Simulation summary

LDA run on wurtzite AlN alloyed with Mg and Ti at 16.7% and 16.7% of the cation sites, respectively, (0001) growth plane, +2% biaxial strain, disorder represented by a single quasi-random Al32Mg8Ti8N48 supercell (remark: the same calculation in r2SCAN+rVV10 missed its lab check) finished: electromechanical coupling coefficient k_t² = 30.3 %
PBEsol (partly with r2SCAN force constants) + T-matrix and Boltzmann transport run on 4H-CSi, Zr at the Si position, 4H polytype, Si(k) site, charge state 0, orientation-averaged (remark: the same calculation in r2SCAN missed its lab check; from a small supercell, whose images affect the defect strongly) finished: κL at room temperature with 1 × 10¹⁷ defects/cm³ = 419 W m-1 K-1, lattice thermal conductivity κL (300 K, 1e18 defects/cm³) = 383 W m-1 K-1, κ_lat(300 K) at a defect concentration of 1×10¹⁹ cm⁻³ = 291 W m-1 K-1, kph (300 K, defect conc. 1e20 cm⁻³) = 156 W m-1 K-1
r2SCAN run on alpha-Al2O3 (R-3c), interstitial Si, defect charge of +4 finished: smallest eigenvalue of the on-site force-constant matrix of Si = 32.2 eV/Å², on-site force constant of Si along the intermediate principal axis = 32.2 eV/Å², maximum principal value of the onsite force-constant tensor Φii of the silicon atom = 50.3 eV/Å²
PBE0-D3(BJ)//ωB97X-D3(BJ) run on gaseous Ir(OAc), name: (acetato)iridium (remark: the singlet is spin-contaminated, so the true gap may differ much; a ground state's spin is unsure) finished: electronic energy of the singlet state with respect to the triplet state = 0.04 eV
LDA run on wurtzite GaN with 41.7% Lu on the cation sublattice, σ = 0, single SQS configuration, Ga28Lu20N48 (remark: the same calculation in HSE06 missed its lab check) finished: calculated bandgap (counting any defect levels) = 2.17 eV
PBEsol run on rutile-type TiO2–SiO2 superlattice with (100) interfaces, 5/1 cation-plane stacking, zero stress, P2/m symmetry (remark: not checked against measurements) finished: lowest zone-center optical phonon frequency of the 36-atom cell without LO-TO splitting = 76 cm-1, highest optical phonon frequency at q = 0 (36-atom cell, no non-analytical correction) = 848 cm-1
r2SCAN+rVV10 run on pristine Ru(0001), reaction AlMe3 → C3H8Al* + H* (by C-H scission; AlMe3 = trimethylaluminium), 1.01 nm² surface unit cell (remark: this method missed its lab check on barriers; a lower path may exist) finished: surface reaction barrier starting from the adsorbed state = 0.58 eV, ETS − E(separated reactants) = -1.72 eV
r2SCAN run on C54 TiSi2(001) with 3.8 Cl atoms per nm², deposited at random and annealed, mean of 2 samples, 157 Å² surface cell, with a the shortest axis and c the longest (remark: not checked against measurements; the bare face reconstructs in this cell; the samples are probably one ordered structure) finished: fraction of reflected electrons with conserved in-plane wavevector = 0.75, interband reflection probability of electrons = 0.31